When a Ga atom (bonded to 4 O; 2.39 Å from the defect) at interstitial H (charge -1; as H on metal; nearest metals Ga at 1.7 Å, Zn at 1.9 Å, Ga at 2.4 Å, Ga at 2.6 Å and Ga at 3.2 Å) in amorphous InGaZnO4 (cooled at 3 K/ps) is calculated with r2SCAN meta-GGA (remark: not checked against measurements; a learned potential made the glass; usually not the lowest form at this charge; without the cell's charged background, about 0.2 eV higher per unit of positive charge; with the core hole its sign may differ), the initial-state ΔBE(Ga 1s) vs. the Ga mean in the defect-free film is 0.49 eV and the initial-state Ga 1s core-level binding energy shift relative to the same atom in the defect-free structure is -0.08 eV. We ran r2SCAN meta-GGA on a Ga atom (bonded to 4 O; 3.38 Å from the defect) at an O vacancy (charge 0; the missing O was bonded to 1 In, 1 Ga and 1 Zn; nearest metals Ga at 1.5 Å, In at 1.9 Å, Zn at 2.5 Å, Ga at 3.4 Å and Zn at 3.5 Å) in amorphous indium gallium zinc oxide with an atomic ratio of In:Ga:Zn = 2:1:1 (remark: not checked against measurements; a learned potential made the glass; with the core hole its sign may differ) and found that its initial-state ΔBE(Ga 1s) vs. the Ga mean in the defect-free film is 0.13 eV and its initial-state Ga 1s core-level binding energy shift relative to the same atom in the defect-free structure is 0.04 eV. We ran r2SCAN meta-GGA on a Ga atom (bonded to 4 O; 3.78 Å from the defect) at interstitial H (charge +1; as a hydroxyl; nearest metals Ga at 2.5 Å, Zn at 2.7 Å, In at 2.8 Å, Ga at 3.4 Å and Ga at 3.4 Å) in amorphous indium gallium zinc oxide with an atomic ratio of In:Ga:Zn = 1:3:2 (remark: not checked against measurements; a learned potential made the glass; without the cell's charged background, about 0.2 eV higher per unit of positive charge; with the core hole its sign may differ) and found that its initial-state ΔBE(Ga 1s) vs. the Ga mean in the defect-free film is 0.37 eV and its initial-state Ga 1s core-level binding energy shift relative to the same atom in the defect-free structure is 0.06 eV. When a Ga atom (bonded to 5 O; to 4 O without the defect; 3.30 Å from the defect) at an O vacancy holding one H (charge -1; as H on metal; the missing O was bonded to 3 Ga; nearest metals Ga at 1.8 Å, Ga at 1.9 Å, Ga at 2.2 Å, Ga at 3.3 Å and Ga at 3.9 Å) in amorphous In-Ga oxide (In:Ga = 1:5) is calculated with r2SCAN meta-GGA (remark: not checked against measurements; a learned potential made the glass; metals trap two of the electrons, and in HSE06 such forms are almost never as stable as charge +1; without the cell's charged background, about 0.2 eV higher per unit of positive charge; with the core hole its sign may differ), the initial-state ΔBE(Ga 1s) vs. the Ga mean in the defect-free film is 0.01 eV and the initial-state Ga 1s core-level binding energy shift relative to the same atom in the defect-free structure is -0.34 eV. We ran r2SCAN meta-GGA on a Ga atom (bonded to 4 O; 2.65 Å from the defect) at an O vacancy (charge +2; the missing O was bonded to 1 In and 2 Ga; nearest metals Ga at 1.9 Å, In at 2.5 Å, Ga at 2.7 Å, In at 3.4 Å and Ga at 3.5 Å) in amorphous In-Ga mixed oxide with a molar In-to-Ga ratio of 1:1 (remark: not checked against measurements; a learned potential made the glass; includes a lasting rearrangement of the glass; without the cell's charged background, about 0.2 eV higher per unit of positive charge; with the core hole its sign may differ) and found that its initial-state ΔBE(Ga 1s) vs. the Ga mean in the defect-free film is 0.31 eV and its initial-state Ga 1s core-level binding energy shift relative to the same atom in the defect-free structure is 0.29 eV. When a Ga atom (bonded to 5 O; 2.39 Å from the defect) at an O vacancy holding one H (charge -1; as H on metal; the missing O was bonded to 3 Ga; nearest metals Ga at 1.8 Å, Ga at 2.2 Å, Ga at 2.4 Å, Ga at 2.8 Å and Zn at 3.2 Å) in amorphous In-Ga-Zn oxide (In:Ga:Zn = 1:4:1) is calculated with r2SCAN meta-GGA (remark: not checked against measurements; a learned potential made the glass; it may ionize in a larger cell; metals trap two of the electrons, and in HSE06 such forms are almost never as stable as charge +1; without the cell's charged background, about 0.2 eV higher per unit of positive charge; with the core hole its sign may differ), the initial-state ΔBE(Ga 1s) vs. the Ga mean in the defect-free film is 0.14 eV and the initial-state Ga 1s core-level binding energy shift relative to the same atom in the defect-free structure is 0.10 eV. When a Ga atom (bonded to 5 O; 3.57 Å from the defect) at interstitial H (charge -1; as a hydroxyl; nearest metals Ga at 2.5 Å, Ga at 2.5 Å, Zn at 2.9 Å, Ga at 3.0 Å and Ga at 3.2 Å) in amorphous Ga-Zn mixed oxide with a molar Ga-to-Zn ratio of 2:1 is calculated with r2SCAN meta-GGA (remark: not checked against measurements; a learned potential made the glass; metals trap two of the electrons, and in HSE06 such forms are almost never as stable as charge +1; includes a lasting rearrangement of the glass; without the cell's charged background, about 0.2 eV higher per unit of positive charge; with the core hole its sign may differ), the initial-state ΔBE(Ga 1s) vs. the Ga mean in the defect-free film is -0.28 eV and the initial-state Ga 1s core-level binding energy shift relative to the same atom in the defect-free structure is 0.14 eV. We ran r2SCAN meta-GGA on a Ga atom (bonded to 4 O; 3.95 Å from the defect) at an O vacancy holding one H (charge +1; as H on metal; the missing O was bonded to 2 Ga and 2 Zn; nearest metals Ga at 1.8 Å, Zn at 2.0 Å, Ga at 2.5 Å, Zn at 2.7 Å and Zn at 2.9 Å) in amorphous Ga-Zn mixed oxide with a molar Ga-to-Zn ratio of 1:1 (remark: not checked against measurements; a learned potential made the glass; without the cell's charged background, about 0.2 eV higher per unit of positive charge; with the core hole its sign may differ) and found that its initial-state ΔBE(Ga 1s) vs. the Ga mean in the defect-free film is -0.10 eV and its initial-state Ga 1s core-level binding energy shift relative to the same atom in the defect-free structure is 0.00 eV. We ran r2SCAN meta-GGA on a Ga atom (bonded to 4 O; 3.87 Å from the defect) at an O vacancy (charge +2; the missing O was bonded to 3 Ga; nearest metals Ga at 2.5 Å, Ga at 2.7 Å, Ga at 3.3 Å, Zn at 3.3 Å and Zn at 3.4 Å) in amorphous indium gallium zinc oxide with an atomic ratio of In:Ga:Zn = 1:2:1 (remark: not checked against measurements; a learned potential made the glass; includes a lasting rearrangement of the glass; without the cell's charged background, about 0.2 eV higher per unit of positive charge; with the core hole its sign may differ) and found that its initial-state ΔBE(Ga 1s) vs. the Ga mean in the defect-free film is -0.35 eV and its initial-state Ga 1s core-level binding energy shift relative to the same atom in the defect-free structure is -0.07 eV. When a Ga atom (with a share of the trapped electrons; neighbours O at 1.87, 1.88 and 1.92 Å; nearest metal In at 2.54 Å; 1.44 Å from the defect) at an O vacancy (charge 0; the missing O was bonded to 1 In and 2 Ga; nearest metals Ga at 1.4 Å, Ga at 2.0 Å, In at 2.1 Å, Ga at 3.4 Å and Ga at 3.4 Å) in amorphous In-Ga oxide (In:Ga = 1:2) is calculated with r2SCAN meta-GGA (remark: not checked against measurements; a learned potential made the glass; with the core hole its sign may differ), the initial-state ΔBE(Ga 1s) vs. the Ga mean in the defect-free film is 0.47 eV and the initial-state Ga 1s core-level binding energy shift relative to the same atom in the defect-free structure is 0.43 eV. When a Ga atom (bonded to 4 O; to 5 O without the defect; 3.61 Å from the defect) at an O vacancy holding two H (charge 0; as two H on metals; the missing O was bonded to 3 Ga; nearest metals Ga at 1.8 Å, Ga at 1.8 Å, Ga at 2.5 Å, Ga at 3.1 Å and Ga at 3.5 Å) in amorphous Ga2O3 is calculated with r2SCAN meta-GGA (remark: not checked against measurements; a learned potential made the glass; with the core hole its sign may differ), the initial-state ΔBE(Ga 1s) vs. the Ga mean in the defect-free film is -0.13 eV and the initial-state Ga 1s core-level binding energy shift relative to the same atom in the defect-free structure is -0.03 eV. We ran r2SCAN meta-GGA on a Ga atom (bonded to 4 O; 3.71 Å from the defect) at an O vacancy holding two H (charge 0; as two H on metals; the missing O was bonded to 1 Ga and 3 Zn; nearest metals Ga at 1.9 Å, Zn at 2.0 Å, Zn at 2.0 Å, Zn at 2.3 Å and Ga at 3.4 Å) in amorphous indium gallium zinc oxide with an atomic ratio of In:Ga:Zn = 1:3:6 (remark: not checked against measurements; a learned potential made the glass; with the core hole its sign may differ) and found that its initial-state ΔBE(Ga 1s) vs. the Ga mean in the defect-free film is -0.19 eV and its initial-state Ga 1s core-level binding energy shift relative to the same atom in the defect-free structure is -0.03 eV. We ran r2SCAN meta-GGA on a Ga atom (with a share of the trapped electrons; neighbours O at 1.85 and 1.92 Å; H at 1.63 Å; nearest metal Ga at 2.48 Å; 1.35 Å from the defect) at an O vacancy holding one H (charge -1; as H on metal; the missing O was bonded to 3 Ga; nearest metals Ga at 1.3 Å, Ga at 2.0 Å, Ga at 2.4 Å, Ga at 3.0 Å and Ga at 3.5 Å) in amorphous Ga-Zn mixed oxide with a molar Ga-to-Zn ratio of 5:1 (remark: not checked against measurements; a learned potential made the glass; metals trap two of the electrons, and in HSE06 such forms are almost never as stable as charge +1; without the cell's charged background, about 0.2 eV higher per unit of positive charge; with the core hole its sign may differ) and found that its initial-state ΔBE(Ga 1s) vs. the Ga mean in the defect-free film is -0.13 eV and its initial-state Ga 1s core-level binding energy shift relative to the same atom in the defect-free structure is -0.11 eV. When a Ga atom (bonded to 4 O; 3.90 Å from the defect) at interstitial H (charge -1; as H on metal; nearest metals Ga at 1.7 Å, Zn at 1.8 Å, Zn at 2.7 Å, Ga at 3.0 Å and Ga at 3.1 Å) in amorphous indium gallium zinc oxide with an atomic ratio of In:Ga:Zn = 2:2:1 is calculated with r2SCAN meta-GGA (remark: not checked against measurements; a learned potential made the glass; usually not the lowest form at this charge; without the cell's charged background, about 0.2 eV higher per unit of positive charge; with the core hole its sign may differ), the initial-state ΔBE(Ga 1s) vs. the Ga mean in the defect-free film is 0.30 eV and the initial-state Ga 1s core-level binding energy shift relative to the same atom in the defect-free structure is 0.07 eV. We ran r2SCAN meta-GGA on a Ga atom (bonded to 5 O; 3.15 Å from the defect) at interstitial H (charge -1; as a hydroxyl; nearest metals Ga at 2.3 Å, Zn at 2.5 Å, Zn at 2.5 Å, Zn at 2.5 Å and Ga at 2.6 Å) in amorphous indium gallium zinc oxide with an atomic ratio of In:Ga:Zn = 4:2:3 (remark: not checked against measurements; a learned potential made the glass; it may ionize in a larger cell; metals trap two of the electrons, and in HSE06 such forms are almost never as stable as charge +1; without the cell's charged background, about 0.2 eV higher per unit of positive charge; with the core hole its sign may differ) and found that its initial-state ΔBE(Ga 1s) vs. the Ga mean in the defect-free film is 0.23 eV and its initial-state Ga 1s core-level binding energy shift relative to the same atom in the defect-free structure is 0.04 eV.